Computed values

Within SevenNet-l3i5 (machine-learned potential), Pb<sub>5</sub>SnS<sub>4</sub>Se<sub>2</sub> [P-3m1] (remark: without LO-TO splitting) is found to have a highest zone-center phonon of 233 cm⁻¹.

Within DFT-PBEsol, B<sub>2</sub>PN [I-42d] (remark: without LO-TO splitting) is found to have a highest zone-center phonon of 924 cm⁻¹.

Within DFT (r2SCAN), wurtz-kesterite Ag<sub>2</sub>ZnSiS<sub>4</sub> (uniaxially strained by -3% along [001], zero transverse strain) (remark: without LO-TO splitting) is found to have a highest zone-center phonon of 533 cm⁻¹.

the sodium copper arsenide Na<sub>2</sub>CuAs [Cmcm] was studied in SevenNet-l3i5 (machine-learned potential) (remark: without LO-TO splitting), where its highest zone-center phonon equals 263 cm⁻¹.

Within PET-OMAD-S (machine-learned potential), intermetallic MgRhPdGa [F-43m] (remark: without LO-TO splitting) is found to have a highest zone-center phonon of 309 cm⁻¹.

the tin magnesium sulfide Sn<sub>4</sub>MgS<sub>5</sub> [R-3m] (lattice fixed to that of Pb<sub>4</sub>MgS<sub>5</sub>) was studied in MACE-MPA-0 (machine-learned potential) (remark: without LO-TO splitting), where its highest zone-center phonon equals 253 cm⁻¹.

Within DFT (r2SCAN), intermetallic Y<sub>3</sub>Zn<sub>2</sub>Al [P4/mmm] (remark: without LO-TO splitting) is found to have a highest zone-center phonon of 240 cm⁻¹.

Experimentally, YNbO4 (M fergusonite (monoclinic), C2/c) has a highest zone-centre phonon of 815 cm⁻¹ (powder, Raman-active modes only, Raman spectroscopy). Within PBEsol+D3(BJ)-ATM, YNbO4 [F-43m] (remark: without LO-TO splitting) is found to have a highest zone-center phonon of 956 cm⁻¹.

Cd<sub>3</sub>Hg<sub>2</sub>STe<sub>4</sub> [R3m] was studied in Stillinger-Weber (force field) (remark: without LO-TO splitting), where its highest zone-center phonon equals 329 cm⁻¹.

Within WC, the lanthanum ruthenium antimonide LaRu<sub>2</sub>Sb<sub>2</sub> [I4/mmm] (remark: without LO-TO splitting) is found to have a highest zone-center phonon of 252 cm⁻¹.

ZrSn<sub>2</sub>S<sub>2</sub>Se<sub>4</sub> [P-3m1] was studied in r²SCAN+rVV10 (remark: without LO-TO splitting), where its highest zone-center phonon equals 327 cm⁻¹.

the indium aluminum nitride InAl<sub>2</sub>N<sub>3</sub> [I-4m2] (+1.5% uniaxial strain parallel to [110]) was studied in DFT-PBEsol (remark: without LO-TO splitting), where its highest zone-center phonon equals 707 cm⁻¹.

Within vdW-DF3-opt2, the ruthenium oxide RuO<sub>4</sub> [I-42m] (at p = 1.5 GPa) (remark: without LO-TO splitting) is found to have a highest zone-center phonon of 936 cm⁻¹.

TlCdInI<sub>2</sub>Br<sub>4</sub> [C2] was studied in DFT (r2SCAN) (remark: without LO-TO splitting), where its highest zone-center phonon equals 172 cm⁻¹.

Within HSE06+D3(BJ), ordered GeS<sub>0.5</sub>Se<sub>1.5</sub> [Cm] ((001) plane strained biaxially by -3.6%, remaining dimensions unchanged) (remark: without LO-TO splitting) is found to have a highest zone-center phonon of 436 cm⁻¹.

SrSnBr6 [Fm-3m] was studied in DFT (LDA) (remark: without LO-TO splitting), where its highest zone-center phonon equals 208 cm⁻¹.